Simulation summary

PBEsol gives Sb incorporated on the Se sublattice (next to 3 Cd and 1 Zn) in Cd₂ZnSeTe₂ (P3m1) (1 in 6) (remark: doubtful: the moment doesn't fit the electron count, so bands are partly filled on this k-mesh) a net spin moment of the cell of 0.512 μB and a largest spin moment on one atom of 0.064 μB.
r2SCAN predicts that Al incorporated on the Ga sublattice (next to 6 Cr, 4 Ga and 4 Mn) in Cr₃MnGa₂ (P4mm) (1 in 8) has a density of states within about 0.4 eV of the Fermi level of 0.716 states/eV per atom.
r2SCAN gives a (001) slab of IrSb₂ (P2₁/c) (12.2 Å film) a surface energy of 1.09 J/m².
HSE06 gives Mn substituting for Ge in A15 V3Ge (Pm-3n) (1 in 8) a density of states within about 0.4 eV of the Fermi level of 0.807 states/eV per atom.
HSE06 gives a neutral Zn-on-Si antisite defect in Ag₂ZnSiTe₄ (I4̄2m) (32-atom cell, from the pure elements) (remark: doubtful: it includes the strain energy of another functional's geometry) a defect formation energy of 0.19 eV.
r2SCAN predicts that Co incorporated on the Mn sublattice in MnPt₇ (I4/mmm) (1 in 4) has a density of states within about 0.4 eV of the Fermi level of 1.005 states/eV per atom, a spin polarisation near the Fermi level of 2.88 %, a net spin moment of the cell of 1.623 μB and a largest spin moment on one atom of 4.285 μB.
PBEsol gives a neutral Cr-on-Sn antisite defect in Fe₂CrCSn (P4/mmm) (30-atom cell) (remark: doubtful) a density of states within about 0.4 eV of the Fermi level of 0.889 states/eV per atom, a spin polarisation near the Fermi level of -16.11 %, a net spin moment of the cell of 12.05 μB and a largest spin moment on one atom of 1.845 μB.
M05 gives Te incorporated on the Ge sublattice in scheelite-type ZrGeO₄ (1 in 4) a calculated widest gap near the Fermi level of 4.676 eV and a calculated gap between filled and empty levels of 4.676 eV.